Within r2SCAN, Pb11Ta5O26 [C2/m] is found to have a density of 9.56 g/cm³, an energy above competing phases of 29 meV/atom, a cohesive energy of 5.46 eV/atom and a states at Fermi level of 0.02 per eV per atom.
Within r2SCAN, Ac₂Hg₂Sn₃ [No. 65] is found to have a density of 9.43 g/cm³, a cohesive energy of 3.07 eV/atom and a states at Fermi level of 0.39 per eV per atom.
Co3AlSi5 [Imm2] was studied in r2SCAN, where its density equals 4.94 g/cm³, its energy above competing phases equals 34 meV/atom, its cohesive energy equals 4.95 eV/atom and its states at Fermi level equals 0.45 per eV per atom.
Within r2SCAN, Al₂GaTa [No. 139] is found to have a density of 8.09 g/cm³, an energy above competing phases of -18 meV/atom, a cohesive energy of 4.84 eV/atom and a states at Fermi level of 0.13 per eV per atom.
Within r2SCAN+rVV10, P₃Rb₂ [No. 69] is found to have a density of 2.81 g/cm³, an energy above competing phases of -46 meV/atom and a cohesive energy of 3.03 eV/atom.
Within r2SCAN+rVV10, Ga₂Li₂S₆Si [No. 43] is found to have a density of 2.70 g/cm³, an energy above competing phases of 34 meV/atom and a cohesive energy of 3.99 eV/atom.
Within r2SCAN, AlPSeZn [No. 160] is found to have a density of 3.91 g/cm³, an energy above competing phases of 9 meV/atom and a cohesive energy of 3.53 eV/atom.
kesterite CuInS₄Zn₂ was studied in r2SCAN, where its density equals 4.46 g/cm³, its energy above competing phases equals 4 meV/atom and its cohesive energy equals 3.44 eV/atom.
Within r2SCAN, CTeY₂ [No. 194] is found to have a density of 5.86 g/cm³, an energy above competing phases of -33 meV/atom, a cohesive energy of 5.63 eV/atom and a states at Fermi level of 0.09 per eV per atom.
AsS₂Sb₂ [No. 12] was studied in r2SCAN+rVV10, where its density equals 5.18 g/cm³, its energy above competing phases equals -9 meV/atom and its cohesive energy equals 3.19 eV/atom. Experimentally, AsS2Sb2 (C2/m) has a density of 5.21 g/cm³ (paakkonenite).
Ag₂GeHgS₃Te [No. 1] was studied in r2SCAN+rVV10, where its density equals 6.08 g/cm³ and its cohesive energy equals 3.06 eV/atom.
Mo2Te3Se [P3m1] was studied in rev-vdW-DF2, where its density equals 7.52 g/cm³ and its energy above competing phases equals 19 meV/atom.
Within r2SCAN, YbMgGe [Pnma] is found to have a density of 6.70 g/cm³, an energy above competing phases of 10 meV/atom, a cohesive energy of 3.20 eV/atom and a states at Fermi level of 0.69 per eV per atom.
C₄HfTi₅ [No. 8] was studied in r2SCAN, where its density equals 6.14 g/cm³, its energy above competing phases equals 17 meV/atom, its cohesive energy equals 6.92 eV/atom and its states at Fermi level equals 0.41 per eV per atom.
Within r2SCAN, AsCuGeHf [No. 129] is found to have a density of 9.89 g/cm³, an energy above competing phases of 19 meV/atom, a cohesive energy of 4.81 eV/atom and a states at Fermi level of 0.13 per eV per atom.
zircon-type O₄TbV was studied in r2SCAN, where its density equals 5.64 g/cm³ and its energy above competing phases equals -210 meV/atom.